LAK gives rocksalt GaTe (space group Fm-3m) ([110] axis strained uniaxially by +0.5%) a DOS within ~0.2 eV of EF of 0.421 states/eV per atom, a mean magnitude of the group velocity on the Fermi surface of 10.84 10⁵ m/s, a strain energy Es of 0.102 meV atom⁻¹ and a uniaxial stress (tension positive) of 0.354 GPa. DFT (LDA) gives monoclinic Pt2Sn3 (space group P21/m) a DOS within ~0.2 eV of EF of 0.375 states/eV per atom. MS2 predicts that Ag3In2 (space group Fddd) has a DOS within ~0.2 eV of EF of 0.295 states/eV per atom. PBEsol+SOC gives WFe2Ni (space group P4/mmm) (+0.8% biaxial strain in the (001) plane) a DOS within ~0.2 eV of EF of 0.914 states/eV per atom, a maximum local spin moment of 0.986 μ_B and a largest magnitude of the atomic orbital moment μL of 0.035 μ_B. DFT-HSE06 predicts that tetragonal WRu2Ga (space group P4/mmm) has a DOS within ~0.2 eV of EF of 0.371 states/eV per atom and a mean magnitude of the group velocity on the Fermi surface of 7.520 10⁵ m/s. DFT-PBEsol predicts that monoclinic ordered In0.5Al1.5NAs (space group Cm) has a DOS within ~0.2 eV of EF of 0.076 states/eV per atom. DFT-PBEsol gives orthorhombic RuCo3Ni2 (space group Amm2) a DOS within ~0.2 eV of EF of 1.114 states/eV per atom, a spin polarization near the Fermi level of -19.66 %, a Hill shear modulus of 116.4 GPa, a Hill-averaged Young's modulus of 302.3 GPa, a maximum local spin moment of 1.823 μ_B and a ν_VRH of 0.298. DFT-r2SCAN gives CoCuSn (space group I4mm) (at 8 GPa) a DOS within ~0.2 eV of EF of 0.564 states/eV per atom, a mean magnitude of the group velocity on the Fermi surface of 4.240 10⁵ m/s, a spin polarization near the Fermi level of -34.24 % and a maximum local spin moment of 0.938 μ_B. HSE12 gives trigonal Zr3NbIn2C2 (space group P3m1) a DOS within ~0.2 eV of EF of 0.255 states/eV per atom. DFT-PBEsol predicts that orthorhombic Ta2Ag (space group Fmmm) (constrained to the Ta2Zn lattice) has a DOS within ~0.2 eV of EF of 0.678 states/eV per atom, a mean magnitude of the group velocity on the Fermi surface of 4.714 10⁵ m/s, a Hill shear modulus of 69.27 GPa, a Hill-averaged Young's modulus of 188.2 GPa, a ν_VRH of 0.358 and a longitudinal wave velocity of the polycrystalline aggregate of 4.461 km/s. DFT-r2SCAN predicts that cubic Ni7Si (space group Fm-3m) has a DOS within ~0.2 eV of EF of 0.908 states/eV per atom, a spin polarization near the Fermi level of -59.28 % and a maximum local spin moment of 0.787 μ_B. DFT (LDA) predicts that cubic MnPtPdAl (space group F-43m) (at 4 GPa) has a DOS within ~0.2 eV of EF of 0.523 states/eV per atom, a mean magnitude of the group velocity on the Fermi surface of 5.562 10⁵ m/s, a spin polarization near the Fermi level of -24.92 % and a maximum local spin moment of 3.539 μ_B. r²SCAN+rVV10 predicts that Nb (space group Im-3m) (-1.6% biaxial strain in the (110) plane) has a DOS within ~0.2 eV of EF of 1.461 states/eV per atom, a mean magnitude of the group velocity on the Fermi surface of 5.774 10⁵ m/s, a strain energy Es of 4.654 meV atom⁻¹ and an average in-plane stress (σxx + σyy)/2 (tensile > 0) of -2.454 GPa. DFT-HSE06 gives famatinite-type Cu3AsSe4 (shear strain of +1.8% between the [100] and [001] directions) a DOS within ~0.2 eV of EF of 0.057 states/eV per atom. DFT-HSE06 predicts that orthorhombic V2Al (space group Cmcm) has a DOS within ~0.2 eV of EF of 0.550 states/eV per atom and an energy relative to the I4/mmm phase of 33.58 meV atom⁻¹. v2-sregTM predicts that monoclinic YIn4 (space group P21/m) has a DOS within ~0.2 eV of EF of 0.405 states/eV per atom. DFT (LDA) predicts that orthorhombic FeCo4Cu3 (space group Pmmm) (+3% biaxial strain parallel to (100)) has a DOS within ~0.2 eV of EF of 1.063 states/eV per atom, a spin polarization near the Fermi level of -65.05 % and a maximum local spin moment of 2.510 μ_B. rev-vdW-DF2 gives monoclinic HgSnSTe (space group P21/m) a DOS within ~0.2 eV of EF of 0.291 states/eV per atom. DFT-HSE06 predicts that Hf3TiN2 (space group Amm2) (-0.5% biaxial strain in the (001) plane) has a DOS within ~0.2 eV of EF of 0.304 states/eV per atom. DFT-PBEsol predicts that monoclinic HfTaW2C4 (space group C2/m) (+0.8% biaxial strain parallel to (001)) has a DOS within ~0.2 eV of EF of 0.240 states/eV per atom, a strain energy Es of 2.914 meV atom⁻¹ and an average in-plane stress (σxx + σyy)/2 (tensile > 0) of 5.810 GPa. rSCAN gives Au6InSn (space group Cmmm) (+1.5% shear strain between [100] and [010]) a DOS within ~0.2 eV of EF of 0.346 states/eV per atom. DFT (LDA) gives Pd2CuGa (space group P4/mmm) (+1.6% biaxial strain in the (001) plane) a DOS within ~0.2 eV of EF of 0.201 states/eV per atom and a mean magnitude of the group velocity on the Fermi surface of 6.266 10⁵ m/s. GAM predicts that HfPtSe4 (space group C2/m) has a DOS within ~0.2 eV of EF of 0.081 states/eV per atom. DFT-PBEsol predicts that Sr3Cu2Sn2 (space group Immm) has a DOS within ~0.2 eV of EF of 0.666 states/eV per atom. r²SCAN+SOC gives NiAg5In4 (space group C2/m) (+1.2% biaxial strain in the (001) plane) a DOS within ~0.2 eV of EF of 0.420 states/eV per atom. TM gives tetragonal Ti4MoPt3 (space group P4/mmm) a DOS within ~0.2 eV of EF of 1.059 states/eV per atom. DFT-r2SCAN predicts that tetragonal La2HfRh4Ge3 (space group P-4m2) has a DOS within ~0.2 eV of EF of 0.484 states/eV per atom. MS2 predicts that rhombohedral AuAg6 (space group R-3m) (at 10 GPa) has a DOS within ~0.2 eV of EF of 0.266 states/eV per atom. AM05 gives trigonal RhPt6Ag3 (space group P3m1) a DOS within ~0.2 eV of EF of 1.170 states/eV per atom, a spin polarization near the Fermi level of 0.94 % and a maximum local spin moment of 0.148 μ_B. DFT-r2SCAN gives hexagonal TiPdNiAl (space group P-6m2) (+2% (10-10) biaxial strain, out-of-plane dimension fixed) a DOS within ~0.2 eV of EF of 0.707 states/eV per atom, a strain energy Es of 12.45 meV atom⁻¹ and an average in-plane stress (σxx + σyy)/2 (tensile > 0) of 6.804 GPa. DFT-HSE06 gives hexagonal YZnSn (space group P63/mmc) a DOS within ~0.2 eV of EF of 0.382 states/eV per atom. DFT-r2SCAN predicts that rhombohedral FeCoPt5 (space group R3m) has a DOS within ~0.2 eV of EF of 0.825 states/eV per atom, a spin polarization near the Fermi level of -35.12 % and a maximum local spin moment of 3.242 μ_B.